{"compound": "amorphous HfO₂ film on amorphous InGaZnO₄", "system": "O atom (bonded to 2 Zn at 1.90 Å and 1 In at 2.01 Å; 2.5 Å from the defect's centre; 0.3 Å into the amorphous InGaZnO4 from the interface) at an O vacancy (charge 0; 2.4 Å into the amorphous InGaZnO4 from the interface) in a stack", "method": "r2SCAN ΔSCF on HSE06 geometries", "remark": "atoms' shifts narrowly missed their lab check; one small model of the interface; includes a wider rearrangement of the stack; atoms move off their sites", "change in the same atom's O 1s binding energy on introducing the defect [eV]": 0.25}
{"compound": "chlorinated rutile TiO2(110), with 2.6 terminal Cl and 2.6 bridging Cl per nm²", "system": "O atom (bonded to C, and to Ti of the surface) of intact adsorbed HCOOH, coverage 0.87 per nm²", "method": "HSE06 ΔSCF on r2SCAN+rVV10 geometries", "remark": "not checked against measurements", "O 1s binding energy shift relative to O bonded to C in gas-phase HCOOH [eV]": -0.06}
{"compound": "amorphous In-Ga-O with In:Ga = 3:1", "system": "O atom (of a hydroxyl; neighbours In at 2.13 Å (which has 6 O), Ga at 2.20 Å (5 O), In at 2.25 Å (6 O); H at 0.974 Å; 0.97 Å from the defect) at interstitial H (charge +1; as a hydroxyl; nearest metals Ga at 2.2 Å, In at 2.6 Å, In at 2.6 Å, In at 2.7 Å and In at 2.7 Å)", "method": "LAK ΔSCF on r2SCAN geometries", "remark": "a learned potential made the glass; without the cell's charged background, about 0.2 eV higher per unit of positive charge", "O 1s core-level binding energy shift relative to the O average in the defect-free film [eV]": 1.94}
{"compound": "amorphous In-Ga-Zn oxide (In:Ga:Zn = 3:2:1)", "system": "O atom (neighbours Ga at 1.82 Å (which has 4 O), Zn at 1.95 Å (4 O), In at 2.10 Å (6 O); 3.83 Å from the defect) at an O vacancy holding one H (charge -1; as H on metal; the missing O was bonded to 1 In and 2 Ga; nearest metals Ga at 1.8 Å, In at 2.4 Å, Ga at 2.8 Å, In at 3.4 Å and Ga at 3.5 Å)", "method": "r2SCAN ΔSCF", "remark": "not checked against measurements; a learned potential made the glass; it may ionize in a larger cell; metals trap two of the electrons, and in HSE06 such forms are almost never as stable as charge +1; without the cell's charged background, about 0.2 eV higher per unit of positive charge", "O 1s core-level binding energy shift relative to the O average in the defect-free film [eV]": 0.08}
{"compound": "bare GaAs(110)", "system": "O atom (bonded to C; one of 2 alike) of intact adsorbed CoCp(CO)2, coverage 0.74 per nm²", "method": "r2SCAN ΔSCF on r2SCAN+rVV10 geometries", "remark": "not checked against measurements; less sure, as electrons probably drifted into a level that the hole pulls down", "core-level O 1s binding-energy shift (relative to O bonded to C in gaseous CoCp(CO)2) [eV]": -0.35, "final-state (screening) part of the O 1s shift (relative to O bonded to C in gaseous CoCp(CO)2) [eV]": -1.72}
{"compound": "alpha-aluminum(III) oxide", "space_group": "R3̄c, #167", "system": "gallium-for-aluminum substitution next to a silicon-for-aluminum substitution, charge +1, atom: O with 1 Si at 1.75 Å, 2 Al at 1.90 to 2.00 Å and 1 Ga at 2.18 Å, 1.8 Å from the defect", "method": "PBEsol ΔSCF on r2SCAN geometries", "remark": "such values missed their lab check", "ΔBE(O 1s) vs. defect-free bulk [eV]": 0.65}
{"compound": "amorphous In-Ga oxide (In:Ga = 2:1)", "system": "O atom (neighbours Ga at 1.91 Å (which has 5 O), In at 2.04 Å (5 O), In at 2.07 Å (5 O); 3.92 Å from the defect) at an O vacancy (charge +2; the missing O was bonded to 3 In and 1 Ga; nearest metals Ga at 1.8 Å, In at 2.1 Å, In at 2.1 Å, In at 2.6 Å and Ga at 3.8 Å)", "method": "LAK ΔSCF on r2SCAN geometries", "remark": "not checked against measurements; a learned potential made the glass; includes a lasting rearrangement of the glass; without the cell's charged background, about 0.2 eV higher per unit of positive charge", "O 1s core-level binding energy shift relative to the O average in the defect-free film [eV]": -0.06}
{"compound": "amorphous In-Zn oxide (In:Zn = 1:1)", "system": "O atom (neighbours Zn at 2.02 Å (which has 4 O), In at 2.12 Å (5 O), In at 2.16 Å (5 O), Zn at 2.26 Å (4 O); 1.61 Å from the defect) at an O vacancy (charge +2; the missing O was bonded to 2 In and 2 Zn; nearest metals Zn at 2.1 Å, Zn at 2.2 Å, In at 2.3 Å, In at 2.8 Å and In at 3.3 Å)", "method": "HSE06 ΔSCF on r2SCAN geometries", "remark": "not checked against measurements; a learned potential made the glass; without the cell's charged background, about 0.2 eV higher per unit of positive charge", "O 1s core-level binding energy shift relative to the O average in the defect-free film [eV]": 1.05}
{"compound": "amorphous In-Ga-Zn oxide (In:Ga:Zn = 3:1:1)", "system": "O atom (neighbours Ga at 1.88 Å (which has 5 O), Zn at 1.95 Å (4 O), In at 2.11 Å (6 O); 2.21 Å from the defect) at an O vacancy (charge +2; the missing O was bonded to 1 In and 2 Ga; nearest metals Ga at 2.1 Å, Ga at 2.2 Å, In at 2.8 Å, In at 3.4 Å and In at 3.5 Å)", "method": "r2SCAN ΔSCF", "remark": "not checked against measurements; a learned potential made the glass; without the cell's charged background, about 0.2 eV higher per unit of positive charge", "O 1s core-level binding energy shift relative to the O average in the defect-free film [eV]": -0.11}
{"compound": "monoclinic hafnium(IV) oxide", "system": "silicon-for-hafnium substitution next to interstitial copper, charge +1, atom: O with 1 Si at 1.89 Å, 1 Cu at 2.05 Å and 2 Hf at 2.19 to 2.39 Å, 1.9 Å from the defect", "method": "r2SCAN ΔSCF", "remark": "such values missed their lab check", "O 1s XPS chemical shift vs. the equivalent site in the defect-free crystal [eV]": 0.58, "O 1s BE shift referenced to the mean over O sites in the pristine host [eV]": 0.33, "O 1s BE shift due to initial-state effects, relative to the same lattice site in the pristine bulk [eV]": 0.80, "ΔE_B(O 1s) due to final-state effects (vs. the same site in the pristine host) [eV]": -0.22}
{"compound": "4H-SiC(0001)/Al₂O₃ interface structure", "system": "O atom (bonded to 4 Al at 1.78 to 2.13 Å; 3.4 Å from the defect's centre; 5.1 Å into the amorphous Al2O3 from the interface at the C face (000-1) of 4H-SiC) at an O vacancy (charge +2; 5.3 Å into the amorphous Al2O3 from the interface at the C face (000-1) of 4H-SiC) in a stack", "method": "PBEsol ΔSCF on HSE06 geometries", "remark": "atoms' shifts narrowly missed their lab check; one small model of the interface; includes a wider rearrangement of the stack", "O 1s binding energy shift relative to the average inside the defect-free amorphous Al₂O₃ [eV]": 0.62, "initial-state contribution to the O 1s core-level shift relative to the mean line position inside defect-free amorphous Al₂O₃ [eV]": 0.79, "O 1s final-state shift, referenced to the mean peak position in the interior of the pristine amorphous Al₂O₃ [eV]": -0.17}
{"compound": "bare β-Si₃N₄ (0001) surface", "system": "O atom (bonded to C, and to Si of the surface; one of 2 alike) of intact adsorbed CO2, surface coverage 0.67 nm⁻²", "method": "PBEsol ΔSCF on r2SCAN+rVV10 geometries", "remark": "not checked against measurements; the surface is metastable, as it has a lower form", "O 1s binding energy shift relative to O bonded to C in gas-phase CO₂ [eV]": -2.40}